Relaxed structures from a DFT study of Sn on In's site at the P core of the 30° Shockley partial in InP (F-43m)

They can include metastable forms and reference structures, such as a clean host or a free molecule. Learned potentials proposed many of the starting structures, and made any amorphous part.

The defect in the dipole's cell (In287P288Sn, net moment 1 μB), relaxed in r2SCAN:
576
Lattice="22.3452 -20.4671 0.9988 21.172 20.4671 -0.9253 0 0 16.707" pbc="T T T"
P 13.007 9.789 -0.409
In 27.554 7.224 -0.255
P 27.523 9.789 -0.254
In 15.435 10.631 -0.277
In 29.925 10.627 -0.34
P 17.894 6.385 -0.231
P 25.148 6.379 -0.196
In 20.312 7.227 -0.194
P 20.288 9.784 -0.207
In 22.7 10.633 -0.201
P 15.469 13.193 -0.248
P 22.709 13.19 -0.157
In 17.892 14.043 -0.169
In 25.112 14.052 -0.191
In 25.22 3.821 -0.138
P 17.966 16.601 -0.073
P 25.148 16.604 -0.103
In 15.805 0.425 0.019
In 22.941 0.416 0.018
In 20.389 17.471 -0.049
P 13.452 -0.458 0.074
In 27.997 -2.981 0.232
In 13.537 -2.997 0.275
P 32.976 -3.742 0.367
Sn 11.171 -6.493 0.495
In 32.95 -6.322 0.482
P 11.172 -4.004 0.504
P 8.76 -7.268 0.624
In 6.361 -2.961 0.76
In 35.416 -2.928 0.851
P 6.46 -0.414 0.936
In 4.111 0.456 1.009
P 42.959 -0.439 1.109
In 40.566 0.424 1.174
P 35.619 -0.395 1.284
P 4.412 3 1.254
In 6.87 3.812 1.319
P 6.927 6.377 1.424
In 35.927 3.882 1.522
P 35.972 6.436 1.562
In 9.363 7.199 1.609
P 11.881 2.908 1.715
P 33.521 3.127 1.691
In 31.145 7.275 1.705
P 31.127 9.828 1.74
In 11.795 10.671 1.661
P 9.909 -0.642 1.788
In 14.287 3.816 1.835
P 14.242 6.377 1.758
P 28.761 6.385 1.828
In 16.665 7.225 1.846
P 16.654 9.784 1.822
In 26.311 10.625 1.845
P 19.181 2.976 1.947
In 28.825 3.822 1.887
P 21.524 6.377 1.901
In 23.935 7.222 1.893
P 23.906 9.779 1.884
In 19.074 10.633 1.88
P 19.095 13.191 1.922
P 26.315 13.18 1.876
In 21.509 14.048 1.939
P 31.263 -0.455 1.977
P 26.426 2.969 1.954
In 21.594 3.821 1.964
P 21.568 16.604 2.036
In 23.978 17.477 2.009
P 24.175 -0.442 2.103
In 12.185 0.38 2.127
In 19.336 0.427 2.119
In 26.575 0.413 2.067
P 16.935 -0.423 2.163
P 19.53 -17.482 2.302
In 21.938 -16.62 2.256
P 22.008 -14.061 2.338
In 24.425 -13.211 2.344
In 21.997 -6.391 2.336
P 21.927 -3.837 2.255
In 17.096 -2.971 2.287
In 24.342 -2.993 2.265
In 33.507 0.659 2.333
In 17.204 -13.197 2.399
P 24.447 -10.652 2.372
P 17.206 -10.64 2.427
In 19.616 -9.794 2.375
In 26.87 -9.809 2.416
P 19.583 -7.238 2.354
P 26.857 -7.25 2.382
In 14.772 -6.376 2.428
P 14.693 -3.831 2.39
P 29.232 -3.84 2.353
In 31.652 -2.953 2.392
In 29.28 -6.398 2.457
P 31.729 -10.689 2.558
In 12.368 -9.841 2.551
P 12.347 -7.259 2.588
P 34.164 -7.219 2.598
In 9.926 -3.045 2.571
In 7.531 -6.412 2.755
In 36.598 -6.399 2.828
P 7.539 -3.88 2.807
P 36.658 -3.839 2.921
In 39.105 -3.009 3.022
In 7.88 0.396 2.969
P 2.975 -0.433 3.108
P 39.369 -0.459 3.243
In 0.588 0.436 3.166
In 36.978 0.371 3.354
P 8.119 2.936 3.411
P 37.099 2.958 3.574
In 10.576 3.721 3.736
P 10.584 6.308 3.724
In 34.772 7.273 3.662
In 32.379 3.983 3.806
P 32.345 6.515 3.798
In 12.999 7.211 3.827
P 13.007 9.786 3.769
In 29.919 10.647 3.844
P 17.887 6.375 3.947
In 27.553 7.23 3.919
P 27.521 9.787 3.923
In 15.431 10.636 3.899
P 15.457 13.2 3.929
P 15.524 2.97 3.96
P 30.035 2.967 3.962
In 17.949 3.817 4.02
In 25.215 3.819 4.035
P 25.149 6.376 3.978
In 20.306 7.221 3.984
P 20.287 9.78 3.969
In 22.699 10.632 3.976
P 22.718 13.191 4.016
In 17.882 14.043 4.012
In 25.126 14.052 3.984
In 30.123 0.385 4.104
P 22.813 2.969 4.059
P 17.944 16.6 4.117
P 25.175 16.61 4.076
In 20.364 17.467 4.132
P 27.732 -0.453 4.193
P 20.578 -0.437 4.193
In 15.665 0.425 4.225
In 22.973 0.417 4.18
P 23.131 -17.473 4.343
In 25.554 -16.613 4.346
In 20.717 -2.988 4.336
P 13.235 -0.431 4.345
In 18.318 -16.631 4.399
P 25.631 -14.054 4.437
In 20.8 -13.211 4.432
P 23.208 -7.244 4.431
In 18.372 -6.391 4.439
P 18.313 -3.839 4.366
P 25.564 -3.848 4.372
In 27.984 -2.996 4.415
P 18.39 -14.066 4.475
In 28.059 -13.214 4.5
P 20.814 -10.65 4.462
P 28.093 -10.649 4.516
In 16.004 -9.799 4.521
In 23.23 -9.802 4.456
P 15.961 -7.246 4.506
In 25.629 -6.404 4.459
P 32.989 -3.73 4.541
In 13.479 -2.973 4.476
P 13.598 -10.643 4.616
In 30.521 -9.799 4.625
P 30.533 -7.224 4.565
In 11.1 -6.355 4.701
In 32.953 -6.314 4.657
P 11.074 -3.79 4.718
P 8.732 -7.269 4.812
In 6.41 -2.993 4.941
In 35.456 -2.971 5.022
P 6.66 -0.439 5.08
In 33.593 0.652 5.131
In 4.244 0.436 5.173
P 42.882 -0.44 5.299
In 40.492 0.428 5.377
P 4.434 2.99 5.426
P 35.838 -0.472 5.487
In 6.876 3.825 5.481
P 6.929 6.386 5.594
In 35.951 3.896 5.677
P 35.976 6.448 5.738
In 9.364 7.205 5.781
In 11.795 10.674 5.836
P 11.835 2.888 5.915
P 33.564 3.104 5.863
P 14.229 6.358 5.939
In 31.137 7.289 5.905
P 31.128 9.833 5.919
In 14.268 3.792 6.023
In 28.813 3.825 6.029
P 28.755 6.386 6.001
In 16.655 7.215 6.022
P 16.649 9.777 5.995
In 26.307 10.619 6.021
P 19.191 2.976 6.119
P 26.417 2.967 6.128
In 21.602 3.821 6.139
P 21.526 6.375 6.076
In 23.937 7.219 6.066
P 23.901 9.775 6.061
In 19.07 10.625 6.055
P 19.096 13.184 6.093
P 26.298 13.173 6.065
In 21.509 14.044 6.11
P 31.469 -0.383 6.18
P 21.566 16.601 6.203
In 23.973 17.479 6.174
P 16.979 -0.436 6.267
P 24.149 -0.448 6.292
In 19.37 0.427 6.259
In 26.539 0.413 6.267
In 21.922 -16.616 6.435
P 21.924 -3.84 6.438
In 17.108 -2.984 6.447
In 24.338 -2.997 6.445
P 19.511 -17.479 6.48
P 22.001 -14.057 6.516
In 24.417 -13.2 6.522
P 24.446 -10.642 6.549
P 19.576 -7.237 6.532
In 21.991 -6.394 6.514
P 14.718 -3.858 6.525
P 29.258 -3.816 6.526
In 12.093 0.398 6.526
In 17.208 -13.19 6.574
P 17.202 -10.635 6.607
In 19.612 -9.793 6.554
In 26.871 -9.799 6.596
P 26.865 -7.238 6.559
In 14.762 -6.407 6.603
In 29.291 -6.38 6.633
In 31.681 -2.908 6.568
P 31.729 -10.686 6.733
In 12.374 -9.836 6.709
P 12.369 -7.29 6.7
P 34.162 -7.218 6.775
In 7.523 -6.448 6.922
In 9.922 -3.097 6.928
In 36.596 -6.403 7.017
P 7.526 -3.907 7.016
P 36.645 -3.845 7.129
In 39.083 -2.993 7.211
P 2.977 -0.428 7.225
In 0.589 0.438 7.299
In 7.661 0.446 7.271
P 39.306 -0.44 7.466
In 36.915 0.456 7.608
P 8.085 2.966 7.595
P 9.925 -0.625 7.741
P 37.096 3.013 7.764
In 34.762 7.272 7.843
In 10.56 3.742 7.936
P 10.574 6.322 7.902
P 13.006 9.79 7.945
In 32.363 3.897 7.954
P 32.353 6.452 7.963
In 12.995 7.216 8.005
In 29.905 10.639 8.017
P 15.556 2.976 8.132
P 29.997 2.998 8.128
P 17.895 6.388 8.122
In 27.547 7.214 8.098
P 20.285 9.782 8.147
P 27.513 9.772 8.1
In 15.435 10.631 8.077
P 15.468 13.192 8.105
In 30.176 0.449 8.21
P 22.814 2.967 8.239
In 17.969 3.836 8.19
In 25.219 3.816 8.215
P 25.142 6.372 8.157
In 20.313 7.227 8.159
In 22.697 10.629 8.153
P 22.7 13.185 8.196
In 17.892 14.042 8.185
In 25.104 14.038 8.163
P 27.782 -0.437 8.34
P 17.96 16.599 8.281
P 25.13 16.592 8.252
In 20.381 17.469 8.308
P 13.524 -0.481 8.45
P 20.548 -0.433 8.379
In 15.861 0.443 8.367
In 22.949 0.414 8.369
P 23.131 -17.472 8.511
In 25.555 -16.611 8.511
P 18.303 -3.836 8.547
P 25.575 -3.839 8.547
In 20.709 -2.984 8.515
In 18.328 -16.617 8.586
P 25.63 -14.053 8.606
In 20.8 -13.204 8.612
P 20.816 -10.645 8.639
In 23.232 -9.797 8.635
P 23.21 -7.24 8.608
In 18.368 -6.39 8.622
In 25.631 -6.396 8.635
In 13.553 -3.031 8.633
In 27.996 -2.982 8.585
P 18.391 -14.055 8.656
In 28.06 -13.218 8.676
P 28.091 -10.653 8.693
In 15.988 -9.799 8.703
P 15.96 -7.244 8.693
P 30.529 -7.227 8.742
P 32.975 -3.74 8.721
P 13.579 -10.638 8.802
In 30.519 -9.8 8.801
In 11.178 -6.566 8.841
In 32.95 -6.321 8.835
P 11.233 -4.053 8.848
P 8.742 -7.288 8.982
In 6.346 -3.002 9.112
In 35.416 -2.927 9.204
P 6.39 -0.443 9.272
In 4.055 0.471 9.37
P 42.945 -0.44 9.471
In 40.555 0.426 9.53
P 35.619 -0.394 9.637
P 4.406 3.006 9.609
In 6.862 3.832 9.675
P 6.922 6.39 9.78
In 35.925 3.887 9.877
P 35.967 6.442 9.92
P 9.981 -0.634 9.988
P 33.521 3.126 10.045
In 9.361 7.208 9.966
In 11.796 10.674 10.015
P 11.895 2.925 10.062
P 14.246 6.385 10.111
In 31.143 7.278 10.057
P 31.13 9.826 10.085
In 14.306 3.827 10.19
In 28.825 3.82 10.241
P 28.761 6.382 10.181
In 16.67 7.23 10.201
In 23.937 7.223 10.245
P 16.656 9.788 10.176
P 23.905 9.78 10.238
In 19.075 10.634 10.235
In 26.31 10.627 10.193
P 26.309 13.183 10.236
P 31.263 -0.454 10.331
P 19.189 2.978 10.299
P 26.426 2.967 10.308
In 21.6 3.823 10.316
P 21.527 6.378 10.254
P 19.096 13.192 10.277
In 21.51 14.046 10.296
In 26.576 0.412 10.422
P 21.564 16.603 10.391
In 23.973 17.472 10.365
P 16.971 -0.428 10.506
P 24.175 -0.443 10.459
In 12.26 0.413 10.454
In 19.363 0.43 10.469
In 21.932 -16.617 10.612
P 21.928 -3.837 10.611
In 17.113 -2.978 10.637
In 24.343 -2.993 10.62
P 19.525 -17.481 10.656
P 22.004 -14.058 10.693
In 24.421 -13.208 10.7
P 24.444 -10.649 10.726
In 19.611 -9.793 10.73
P 19.578 -7.237 10.711
P 26.855 -7.247 10.736
In 21.993 -6.392 10.691
P 14.723 -3.854 10.738
P 29.231 -3.839 10.707
In 31.652 -2.952 10.746
In 33.507 0.659 10.688
In 17.2 -13.193 10.755
P 17.2 -10.637 10.783
In 26.867 -9.806 10.773
In 14.759 -6.404 10.791
In 29.278 -6.396 10.811
In 9.967 -3.097 10.825
P 31.728 -10.683 10.911
In 12.374 -9.832 10.917
P 12.368 -7.284 10.964
P 34.164 -7.217 10.951
In 7.532 -6.428 11.072
P 7.565 -3.881 11.146
In 36.599 -6.398 11.181
In 7.832 0.426 11.196
P 36.657 -3.839 11.275
In 39.104 -3.008 11.377
P 2.96 -0.437 11.471
In 0.576 0.437 11.526
P 39.366 -0.459 11.602
In 36.976 0.372 11.71
P 8.143 2.931 11.743
P 37.097 2.958 11.928
In 34.771 7.274 12.026
In 10.604 3.732 12.098
P 10.586 6.316 12.073
P 32.345 6.514 12.149
P 13.008 9.79 12.122
In 32.379 3.983 12.16
In 13.003 7.216 12.183
In 29.919 10.651 12.179
P 15.538 2.977 12.313
P 30.034 2.967 12.317
P 17.893 6.381 12.301
P 25.15 6.378 12.331
In 20.311 7.226 12.338
In 27.554 7.232 12.269
P 20.291 9.784 12.324
P 27.522 9.789 12.273
In 15.433 10.639 12.254
In 22.704 10.636 12.33
P 15.458 13.202 12.283
In 25.133 14.056 12.342
P 22.814 2.971 12.414
In 17.96 3.824 12.372
In 25.216 3.82 12.389
P 22.725 13.195 12.374
In 17.883 14.044 12.367
P 25.19 16.614 12.423
P 27.731 -0.452 12.548
In 22.974 0.418 12.538
In 30.122 0.385 12.459
P 17.946 16.601 12.472
In 20.366 17.467 12.489
P 13.289 -0.438 12.639
P 20.58 -0.435 12.555
In 15.702 0.432 12.555
P 23.129 -17.472 12.696
In 25.552 -16.611 12.705
P 18.316 -3.838 12.726
P 25.563 -3.847 12.728
In 20.72 -2.986 12.694
In 18.316 -16.63 12.755
P 18.389 -14.065 12.829
P 25.629 -14.053 12.792
In 20.798 -13.209 12.788
P 20.813 -10.649 12.816
In 23.229 -9.8 12.811
P 23.207 -7.243 12.786
In 18.373 -6.39 12.802
In 25.628 -6.402 12.814
In 13.491 -2.981 12.796
In 27.983 -2.995 12.77
In 28.058 -13.213 12.862
P 28.092 -10.649 12.872
In 16.003 -9.799 12.883
P 15.963 -7.246 12.876
P 30.533 -7.224 12.919
P 32.989 -3.73 12.895
P 13.597 -10.642 12.987
In 30.521 -9.798 12.982
In 11.105 -6.357 13.001
In 32.953 -6.314 13.011
P 11.083 -3.792 13.014
P 8.735 -7.263 13.15
In 6.427 -2.984 13.272
In 35.455 -2.971 13.376
P 6.714 -0.432 13.373
In 4.282 0.431 13.503
In 33.592 0.651 13.486
P 42.883 -0.441 13.661
In 40.493 0.427 13.734
P 35.837 -0.472 13.842
P 4.447 2.985 13.774
In 6.894 3.804 13.836
P 6.937 6.372 13.943
In 35.952 3.891 14.033
P 35.98 6.443 14.095
In 9.369 7.201 14.138
P 33.564 3.104 14.217
In 11.796 10.673 14.19
P 11.859 2.901 14.253
P 14.237 6.367 14.292
In 31.138 7.285 14.255
P 16.654 9.783 14.349
P 31.123 9.834 14.262
In 14.278 3.8 14.376
In 28.813 3.827 14.383
P 21.529 6.378 14.431
P 28.755 6.39 14.354
In 16.661 7.222 14.376
In 23.939 7.222 14.42
P 23.908 9.78 14.415
In 19.074 10.63 14.409
In 26.313 10.624 14.369
P 19.1 13.189 14.448
P 26.317 13.179 14.426
P 31.468 -0.383 14.534
P 19.191 2.978 14.476
P 26.417 2.97 14.482
In 21.602 3.822 14.494
In 21.514 14.049 14.466
In 23.989 17.484 14.524
P 16.966 -0.429 14.629
In 19.36 0.428 14.618
In 26.538 0.414 14.622
P 21.579 16.606 14.555
P 24.148 -0.445 14.65
In 12.046 0.373 14.747
P 19.513 -17.48 14.833
In 21.924 -16.617 14.79
P 21.924 -3.838 14.797
In 17.102 -2.976 14.798
In 24.338 -2.995 14.802
P 22.002 -14.058 14.87
In 17.211 -13.193 14.931
In 24.418 -13.201 14.878
P 24.448 -10.642 14.902
In 19.617 -9.792 14.91
P 19.581 -7.237 14.891
P 26.866 -7.238 14.913
In 21.995 -6.392 14.87
P 14.702 -3.842 14.878
P 29.259 -3.817 14.881
In 31.681 -2.908 14.922
P 17.207 -10.637 14.964
In 26.872 -9.8 14.951
In 14.775 -6.384 14.968
In 29.291 -6.38 14.987
P 31.73 -10.689 15.086
In 12.367 -9.844 15.077
P 12.343 -7.265 15.083
P 34.162 -7.219 15.128
In 7.532 -6.417 15.24
In 9.917 -3.046 15.186
In 36.596 -6.402 15.371
P 7.533 -3.886 15.363
P 36.646 -3.845 15.483
In 39.085 -2.994 15.565
P 3.014 -0.425 15.566
In 0.618 0.436 15.648
In 7.741 0.411 15.595
P 39.308 -0.441 15.822
P 10.009 -0.629 15.935
P 8.101 2.947 15.945
In 36.917 0.452 15.962
P 37.099 3.009 16.118
In 34.764 7.266 16.196
In 10.57 3.725 16.282
In 32.364 3.897 16.308
P 10.58 6.312 16.254
P 32.353 6.455 16.317
In 12.996 7.214 16.358
P 15.548 2.969 16.488
P 29.998 3 16.482
In 17.958 3.831 16.546
In 30.176 0.45 16.563
P 22.813 2.97 16.594
P 20.537 -0.43 16.739
P 27.783 -0.436 16.694
P 23.141 -17.474 16.862
In 18.331 -16.621 16.94
In 25.566 -16.618 16.864
P 18.291 -3.828 16.904
P 25.576 -3.839 16.902
In 20.701 -2.981 16.87
P 18.395 -14.059 17.009
P 25.635 -14.059 16.957
In 20.804 -13.207 16.966
In 28.068 -13.229 17.027
P 28.094 -10.661 17.045
P 20.821 -10.647 16.993
In 23.236 -9.798 16.989
P 15.962 -7.24 17.048
P 23.215 -7.24 16.962
In 18.374 -6.382 16.976
In 25.635 -6.396 16.989
In 15.998 -9.799 17.057
P 30.53 -7.23 17.096
P 13.586 -10.638 17.156
In 30.52 -9.804 17.155
